Formula & Symmetry & Method & Result \\
\hline
AgAu5Ge & P4/mmm & r2SCAN & (ρλ)_max (worst transport axis) 11.1 ×10⁻¹⁶ Ω m² \\
monoclinic TaRhPt3 & No. 15 & r2SCAN & N(E_F) 0.98 per eV per atom \\
tetragonal La12MgAl3 & No. 123 & r2SCAN & volume 31.7 A^3/atom \\
cubic Cs2NaCmCl6 & No. 225 & r2SCAN+rVV10 & depth of the opposite-spin VBM below the overall VBM 0.54 eV; opposite-spin conduction band edge above the CBM 1.04 eV \\
orthorhombic Pd5AuAs2 & No. 71 & r2SCAN & modulus of elasticity in shear 27.2 GPa; tensile modulus 76.7 GPa; Poisson's ratio 0.41; mass per unit volume 11.1 g/cc; hydrostatic bulk modulus 144 GPa; universal anisotropy 2.0 \\
monoclinic Na5YbNbP4 & No. 9 & r2SCAN & closest Nb–P contact distance 2.38 Å; closest Na–P contact distance 2.81 Å; closest Yb–P contact distance 2.83 Å \\
tetragonal Sr2Bi2Ti2OF2 & No. 139 & r2SCAN & average QTAIM charge of Sr 1.58 e; average QTAIM charge of Bi -1.39 e; average QTAIM charge of Ti 1.40 e; average QTAIM charge of O -1.41 e; average QTAIM charge of F -0.88 e \\
triclinic C10H14CuN4O12 & No. 2 & r2SCAN+rVV10 & magnetisation μ_0M 0.032 T \\
SO3 & P21/c & r2SCAN+rVV10 shifted to the HSE06 gap & long-wavelength index of refraction 1.65; optical permittivity ε_opt 2.71; index of refraction at 589 nm 1.66; zero-frequency electronic birefringence Δn(0) 0.026; birefringence Δn at 589 nm 0.025; constringence 69 \\
orthorhombic CrFeCoGe & No. 44 & r2SCAN & closest Cr–Fe contact distance 2.44 Å; closest Fe–Ge contact distance 2.46 Å; closest Co–Ge contact distance 2.47 Å \\
CaBi2Ta2O9 & Cmc21 & r2SCAN & average QTAIM charge of Ca 1.61 e; average QTAIM charge of Bi 1.99 e; average QTAIM charge of Ta 3.01 e; average QTAIM charge of O -1.29 e \\
rhombohedral Ca2Cu15Ag2 & No. 166 & r2SCAN & partial DOS of Ca 3d states at E_F per eV and Ca atom 0.28; partial DOS of Cu 3d states at E_F per eV and Cu atom 0.091; partial DOS of Ag 4d states at E_F per eV and Ag atom 0.039 \\
rhombohedral La2PtS & No. 166 & r2SCAN+rVV10 & R(450 nm) 23 %; R(550 nm) 15 %; R(633 nm) 24 %; R(650 nm) 32 % \\
tetragonal BaAu2GaAl & No. 119 & r2SCAN & spectral width of the hyperbolic regime 0.00 eV; average imaginary part of the interband relative permittivity (800–2500 nm) 19 \\
triclinic FrVS3 & No. 2 & r2SCAN+rVV10 & principal component of the electric field gradient at the francium site 10.6 ×10²¹ V/m²; Fr quadrupolar asymmetry parameter η_Q 0.56; principal component of the electric field gradient at the vanadium site -4.68 ×10²¹ V/m²; V quadrupolar asymmetry parameter η_Q 0.55; abs(C_Q) for V 5.89 MHz; highest zero-field quadrupole resonance frequency of the V nuclei 1.22 MHz \\
triclinic C9H10BrNO4S & No. 2 & r2SCAN+rVV10 & electron DOS effective mass 5.9 m₀; electron effective density of states (Nc) at 300 K 3.6e+20 cm⁻³; energy separation to the next conduction band 0.05 eV; hole eff. mass 2.9 m₀; hole DOS mass m_dh 6.9 m₀; hole effective density of states (Nv) at 300 K 4.5e+20 cm⁻³ \\